Calculated properties

NbHfN2 (P3m1), V_N^0 center, 36-atom simulation cell by PBE → density of states within about 0.4 eV of the Fermi level 0.377 states/eV per atom
Mo2WTaSe8 (Pmm2), Mo_i^0 center, 24-atom simulation cell by LDA (remark: doubtful) → density of states within about 0.4 eV of the Fermi level 0.486 states/eV per atom
Mn2SmSi2 (I4/mmm), Mo_Mn center, -3% biaxial strain in the (001) plane (indexed on the ordered cell), 10% Mo doping by PBEsol (remark: doubtful) → density of states within about 0.4 eV of the Fermi level 1.694 states/eV per atom, spin polarisation near the Fermi level 69.10 %
RuO2 (P42/mnm) by PBE → density of states within about 0.4 eV of the Fermi level 0.675 states/eV per atom
Co3Rh3Ru2 (P3m1), Zn_Rh center (site 1 of 3), dopant: Zn, 8.33% by PBEsol (remark: doubtful) → density of states within about 0.4 eV of the Fermi level 1.230 states/eV per atom, spin polarisation near the Fermi level -18.31 %, net spin moment of the cell 22.47 μB
rutile-type RhO2, F_O center, 1 out of 16 by PBEsol → density of states within about 0.4 eV of the Fermi level 0.562 states/eV per atom
HfWTi2O8 (Pm), Sc substituting for Ti (site 1 of 2), 1 in 8 by r²SCAN (remark: doubtful) → density of states within about 0.4 eV of the Fermi level 0.162 states/eV per atom
Au5Sb (R32) by TPSS → density of states within about 0.4 eV of the Fermi level 0.285 states/eV per atom
NbTaCN (Pm), W_Nb center (site 3 of 3), 1 out of 6 by PBEsol → density of states within about 0.4 eV of the Fermi level 0.365 states/eV per atom
Ru3LaB2 (P6/mmm) by PBE → density of states within about 0.4 eV of the Fermi level 0.729 states/eV per atom
MoWTa (I4mm), Mo_Ta^0 center, 27-atom simulation cell by PBEsol → density of states within about 0.4 eV of the Fermi level 0.414 states/eV per atom
AlHf4N3 (P6_3/mmc), Si_Al center, dopant: Si, 25% by PBE → density of states within about 0.4 eV of the Fermi level 0.269 states/eV per atom
NiPtSi2 (Pmn2_1), Zn_Ni center, 1 out of 8 by vdW-DF2 → density of states within about 0.4 eV of the Fermi level 0.306 states/eV per atom
Ga4Sr (I4/mmm) by PBEsol+D3(BJ) → density of states within about 0.4 eV of the Fermi level 0.266 states/eV per atom
In (R-3m), V_In^0 center, 27-atom simulation cell by PBE (remark: doubtful) → density of states within about 0.4 eV of the Fermi level 0.514 states/eV per atom
antiperovskite InSc3N (Pm-3m) by LDA → density of states within about 0.4 eV of the Fermi level 0.461 states/eV per atom